{"formula": "an interstitial O2 molecule in amorphous In-Zn oxide (In:Zn = 5:1)", "case": "at a site beside a void where it rests at charge 0 as a triplet O2 molecule, with O bonded to In at 2.65 Å, and O bonded to In at 2.54 Å, Fermi level at the conduction band minimum, against O2 gas", "xc": "r2SCAN", "remark": "a learned potential made the glass; not checked against measurements, and a related check on crystals missed; without dispersion; one site in one model", "formation energy in charge state 0 [eV]": 0.57, "formation energy in charge state -1 [eV]": 0.07, "formation energy in charge state -2 [eV]": 0.50}
{"formula": "amorphous SiO2 with 4.1 OH per nm²", "case": "reaction [C4H9O3P]H* + MoF6 → [C4H9O3P]MoF5* + HF at a full inhibitor layer of butylphosphonic acid (bound by BuPO3H2 + OH* → PC4H10O3* + H2O; 3.4 per nm²), less one molecule per cell,, 1.45 nm² cell", "xc": "rev-vdW-DF2//r²SCAN+rVV10", "remark": "not checked against measurements; one patch of a glass that a learned potential made; the separated products may be too high; the slab has a lower form", "E(separated products) − E(separated reactants) [eV]": 0.38}
{"formula": "In-doped rocksalt GaN with 4.17% of the cation sites substituted", "case": "stress-free, one quasi-random Ga46In2N48 cell", "xc": "HSE06 on r²SCAN+rVV10 geometries", "remark": "not checked against measurements", "VBO vs. wurtzite phase, anion-site alignment [eV]": 0.10, "ΔCBM vs. wurtzite, anion alignment [eV]": -1.07}
{"formula": "clean w-ZnO(10-10)", "case": "reaction Zn* + 2 HCl(g) + NMe3(g) → Zn vacancy holding 2 H + ZnCl2(NMe3)(g) at a top Zn atom (originally bonded to 3 O), 1.34 nm² cell", "xc": "r²SCAN+rVV10", "remark": "not checked against measurements", "total reaction energy per atom removed [eV]": -2.28}
{"formula": "a-InGaZnO (In:Ga:Zn = 3:1:2)", "case": "H atom (neighbours Zn at 1.72 Å (which has 4 O), Zn at 1.89 Å (5 O); nearest O at 2.04 and 2.38 Å) with the most spin in its sphere at interstitial H (charge 0; as H on metal; nearest metals Zn at 1.7 Å, Zn at 1.9 Å, Zn at 2.7 Å, In at 3.0 Å and Zn at 3.1 Å)", "xc": "r2SCAN", "remark": "a learned potential made the glass; the structure isn't a minimum in HSE06; this form is never the stable one in HSE06", "¹H isotropic hyperfine coupling constant [MHz]": 833, "¹H A-tensor principal value (smallest by absolute value) [MHz]": 830, "principal hyperfine parameter Aii of ¹H (second largest in magnitude) [MHz]": 831, "largest-magnitude principal value of the ¹H hyperfine tensor [MHz]": 837}
{"formula": "the gas-phase dissociative electron attachment e⁻ + S(O)H → SO⁻ + H", "xc": "r²SCAN-D4//ωB97X-D3(BJ)", "remark": "not checked against measurements", "thermochemical threshold Eth(0 K) [eV]": 1.42}
{"formula": "(110) surface of tetragonal (P42/nmc) HfO2", "case": "indexed on the primitive cell, with water at a chemical potential of -1.0 eV from a free molecule's energy at 0 K, lowest termination found", "xc": "r²SCAN+rVV10", "remark": "this method missed its lab check", "surface energy [J/m²]": 0.98}
{"formula": "a-Ta2O5 with an OH site density of 4.7 sites/nm²", "case": "reaction C4H12NOSi* + H* → C4H13NOSi at a full inhibitor layer of bis(dimethylamino)dimethylsilane (bound by SiMe2(NMe2)2 + H* → SiC4H12N* + C2H7N; 3.1 per nm²), 1.27 nm² cell", "xc": "transition-state theory on HSE06-D3(BJ)//r²SCAN+rVV10", "remark": "r2SCAN+rVV10 missed its lab check on layers' densities and losses; one patch of a glass that a learned potential made; the loss may only thin the layer; the slab has a lower form", "log₁₀ of the net reaction rate per surface site (s⁻¹) at 150 °C, side reactions ignored": -5.0, "log₁₀ of the net reaction rate per surface site (s⁻¹) at 250 °C, side reactions ignored": -0.1, "log₁₀ of the net reaction rate per surface site (s⁻¹) at 350 °C, side reactions ignored": 3.2, "log₁₀ of the net reaction rate per surface site (s⁻¹) at 450 °C, side reactions ignored": 5.5}
{"formula": "the reaction CH2C(O)O* → CHC(O)O* + H* on Ru(10-11)", "xc": "rev-vdW-DF2", "remark": "this method missed its lab check", "activation energy from the adsorbed reactant [eV]": 0.72}
{"formula": "Zn-Ge co-doped wurtzite AlN with 16.7% Zn and 16.7% Ge on the cation sites", "case": "stress-free, one quasi-random Al32Zn8Ge8N48 cell", "xc": "r2SCAN", "remark": "the same calculation in r2SCAN+rVV10 missed its lab check", "high-frequency dielectric constant perpendicular to the c axis": 4.67, "ε∞,∥": 4.86}
{"formula": "N on O's site in amorphous In-Ga-Zn oxide (In:Ga:Zn = 2:3:1)", "case": "at an O site originally bonded to Ga at 1.84 Å, Ga at 1.87 Å, In at 2.07 Å", "xc": "HISS", "remark": "a learned potential made the glass; not checked against measurements, and a related check on crystals missed; one site in one model", "transition level (-1/+1) below Ec [eV]": 1.88, "transition level (-1/+1) above Ev [eV]": 1.77}
{"formula": "the gas-phase dissociative electron attachment e⁻ + InMe3 → InMe2⁻ + CH3", "xc": "B2GP-PLYP-D3(BJ)//ωB97X-D3(BJ)", "remark": "not checked against measurements", "thermochemical threshold Eth(0 K) [eV]": 1.39}
{"formula": "Mo(CH2CHCH2)Cp(CO)2 adsorbed on Mo(110) precovered with 4.6 NH per nm²", "case": "1.75 nm² cell", "xc": "optB88-vdW//rev-vdW-DF2", "remark": "the same calculation in rev-vdW-DF2 missed its lab check on clean surfaces", "energy of adsorption (negative = exothermic) [eV]": -4.47}
{"formula": "the aqueous cleavage of the Si-O bond of Si(OH)-O at a corner of the prism Si6O9, on the edge between its two triangles, whose other corners bear H (a cluster model of SiO2) by HF2⁻", "case": "3 further explicit waters, etchant at 1 mol/L, associative path", "xc": "ωB97M-V/SMD//B3LYP-D4", "remark": "this method missed its lab check", "electronic energy of the post-reaction complex with respect to the separated reactants [kJ/mol]": -56.9}
{"formula": "In on Sn's site beside a vacancy of S in free-standing monolayer 1T-SnS2", "xc": "rev-vdW-DF2", "remark": "not checked against measurements", "pair binding energy (neutral pair from neutral constituents, isolated defects minus complex) [eV]": 1.15}
{"formula": "N-doped 180° (010) domain wall (N on the O site) in the polar orthorhombic Pca2_1 phase of HfO2", "case": "with the tetragonal pattern reversed and the polar layers in register, which is locally Pbca, charge -1, defect at (0.25, 0.25, 0.25) of the non-polar parent's cell, 4-fold O site, one defect per 53 Å² of wall", "xc": "r²SCAN on r²SCAN+rVV10 geometries", "remark": "not checked against measurements; uncorrected for its images' field, which can attract the wall", "Eb to the domain wall (positive if attractive) [eV]": 0.010, "magnitude of the energy change of the defect from one domain to the other [eV]": 0.000}
{"formula": "aluminum nitride", "case": "antisite aluminum on the nitrogen sublattice, charge +1, spin 3/2, about C3v symmetry, nucleus: Al with 3 N at 1.85 to 1.86 Å and 1 Al at 2.37 Å, 2.37 Å from the atom with the most spin, mean of 3 alike", "xc": "r²SCAN on HSE06 geometries", "aluminum-27 nuclear quadrupole coupling eQV_zz/h [MHz]": 7.48, "Voronoi atomic spin population ρ [electrons]": 0.237}
{"formula": "beta-silicon nitride", "case": "interstitial aluminum atom, charge +3, no free-carrier scattering, averaged over directions", "xc": "PBEsol (partly with r²SCAN force constants) + T-matrix and Boltzmann transport", "remark": "the same calculation in r2SCAN missed its lab check on dopants that give free carriers; the defect's scattering is probably a little low; this method makes the pure crystal's conductivity far too high", "300 K lattice thermal conductivity at a defect density of 1E17 cm-3 [W/m-K]": 163, "lattice thermal conductivity κL (300 K, 1e18 defects/cm³) [W/m-K]": 161, "lattice thermal conductivity (LTC) with 1 × 10^19 defects/cm^3 at T = 300 K [W/m-K]": 146, "lattice thermal conductivity κL (300 K, 1e20 defects/cm³) [W/m-K]": 93.6, "κph (T = 300 K, n_def = 1 × 10²¹ cm⁻³) [W/m-K]": 37.8}
{"formula": "free pair of neutral silicon and indium atoms", "case": "lowest electronic state found, relative to the separate atoms", "xc": "scalar-relativistic PBE0", "remark": "not checked against measurements", "energy relative to the separated atoms at R = 2 Å [eV]": 0.024, "energy relative to the separated atoms at R = 2.2 Å [eV]": -1.551}
{"formula": "indium gallium zinc oxide", "sg": "R3m", "case": "gadolinium on the indium site", "xc": "DD-RSH-CAM", "remark": "not converged with the cell's size; the carriers may be the host's own; a charge may not be stable; the host's gap may be too wide; 4f levels left out", "double donor level (+1/+2) above Ev [eV]": 0.76, "double donor level (+1/+2) below Ec [eV]": 3.71, "donor level (0/+1) above Ev [eV]": 1.11, "donor level (0/+1) below Ec [eV]": 3.35}
{"formula": "clean GaN (11-20) facet", "case": "reaction Si (adatom) + Ga (top layer) → Si (top layer) + Ga (adatom) (an adatom's exchange into the top layer), 1.14 nm² cell", "xc": "transition-state theory on HSE06-D3(BJ)//r²SCAN+rVV10", "remark": "not checked against measurements; its electronic state is in doubt", "log10 k (k in s⁻¹) at 700 °C": 8.3, "log10 k (k in s⁻¹) at 900 °C": 9.1, "log10 k (k in s⁻¹) at 1100 °C": 9.6}
{"formula": "F on O's site in amorphous In-Ga-Zn oxide (In:Ga:Zn = 1:3:2)", "case": "charge +1, as a fluoride ion, with F bonded to Ga at 1.99 Å, Ga at 2.04 Å, Ga at 2.12 Å", "xc": "r2SCAN", "remark": "a learned potential made the glass", "highest harmonic wavenumber of the defect with the host atoms frozen [1/cm]": 357, "Bader charge on that F atom [e]": -0.80}
{"formula": "C", "sg": "Fd-3m", "case": "Ba on C's site, neutral", "xc": "r2SCAN", "on-site spring constant k_min of barium in the most compliant direction [eV/Å²]": 30.2, "middle eigenvalue of the on-site force-constant matrix of Ba [eV/Å²]": 30.2, "on-site force constant of Ba along the stiffest direction [eV/Å²]": 72.7}
{"formula": "gaseous Mo(NtBu)(OH)2⁻", "case": "anion of: (tert-butylimido)dihydroxomolybdenum", "xc": "ωB97M-V//ωB97X-D3(BJ)", "multiplicity of the most stable spin state": 2}
{"formula": "bare Cu(111)", "case": "reaction CoCp2 → Co(C5H5)* + C5H5* (CoCp2 = bis(cyclopentadienyl)cobalt) at a full inhibitor layer of butanethiol (bound by BuSH → C4H9S* + ½ H2; 6.1 per nm²), 1.48 nm² cell", "xc": "optB88-vdW//r²SCAN+rVV10", "remark": "not checked against measurements; a surface atom is drawn up, over an unknown barrier; from a constrained structure, not a true saddle", "ETS − E(separated reactants) [eV]": 2.59, "ETS − EIS, with the adsorbed state as initial state (IS) [eV]": 3.09, "TS energy on the inhibited surface relative to that on the uninhibited surface, each at its best site [eV]": 1.97}
{"formula": "Co2Si-type dinickel germanide", "case": "r2SCAN structure, axes b < a < c", "xc": "r²SCAN + Boltzmann transport with a constant relaxation time", "remark": "this method missed its lab check on Hall coefficients for a constant mean free path; the mean Hall coefficient's sign depends on the scattering that is assumed", "ordinary Hall effect (OHE) coefficient in a weak a-axis magnetic field at 295 K (negative for electrons) [×10⁻¹⁰ m³/C]": 0.865, "ordinary RH at 295 K (H ∥ b, low-field limit, negative if electron-like) [×10⁻¹⁰ m³/C]": -2.62, "295 K low-field ordinary Hall coefficient (B along c, electrons negative, holes positive) [×10⁻¹⁰ m³/C]": 2.77, "orientation-averaged normal Hall coefficient at 295 K (low field, negative for n-type conduction) [×10⁻¹⁰ m³/C]": 0.338}
{"formula": "beta-silicon carbide", "case": "manganese on the carbon site, charge +1, 2 unpaired electrons, Mn relaxed off the site, like an interstitial beside a vacancy, no free-carrier scattering", "xc": "r²SCAN + T-matrix and Boltzmann transport", "remark": "this method missed its lab check on dopants that give free carriers; the defect's scattering is probably a little low; leaves out scattering by the defect's spin or reorientation; may not be converged in the phonon mesh", "critical defect concentration for a 10% drop in κL at 300 K [cm^-3]": 2.2e+18, "critical defect concentration for a 50% drop in κL at 300 K [cm^-3]": 4.6e+19}
{"formula": "InP (F-43m) with Te replacing 1.56% of the P atoms (3.1×10²⁰ cm⁻³)", "case": "periodic array of neutral dopants, at the undoped r2SCAN+rVV10 lattice, no spin-orbit coupling", "xc": "LAK on r²SCAN geometries", "remark": "the same calculation in HSE06 missed its lab check", "optical band gap widening of the undoped host with the same number of electrons in the rigid-band model [eV]": 0.810, "m*_opt (undoped host, rigid bands, same electron concentration) [m0]": 0.280, "bare plasma frequency ωp of the pristine host under rigid-band n-type doping to the same carrier density [eV]": 1.23}
{"formula": "gallium arsenide", "case": "interstitial hydrogen atom next to boron on the gallium site, charge +1, atom: B with 4 As at 2.14 to 2.17 Å, part of the defect", "xc": "HSE06 ΔSCF on r²SCAN geometries", "remark": "such values missed their lab check, which had only other elements; one k-point can split like atoms by about 0.3 eV", "B 1s core-level shift with respect to B_Ga in the 0 charge state [eV]": 0.21}
{"formula": "a single Co adatom on one layer of pseudomorphic Mo on Ta(110)", "xc": "PBEsol", "remark": "not checked against measurements; the added element's arrangement is assumed", "ΔE_hop, easy direction [eV]": 0.496, "Ea for exchange with a surface atom [eV]": 0.655}
{"formula": "gas-phase dissociation SiMeI2⁻ → SiI2 + CH3⁻", "xc": "ωB97M-V//ωB97X-D3(BJ)", "remark": "not checked against measurements", "dissociation energy at 0 K [eV]": 4.70}
{"formula": "polar AbA BcB configuration of parallel bilayer MoSe2", "case": "sites lettered from the bottom, anions in capitals", "xc": "LDA", "remark": "not checked against measurements", "interlayer gap Δz between the interfacial atomic planes [angstrom]": 3.037, "electrostatic potential of the top vacuum region relative to the bottom one [mV]": -69.6, "wavenumber of the rigid-layer shear mode [1/cm]": 20.1, "ω_LBM (rigid layers) [1/cm]": 30.4, "ΔEVB at K (two highest valence bands) [meV]": 78, "site-averaged interlayer electrostatic potential difference φ_upper − φ_lower [mV]": -65.8}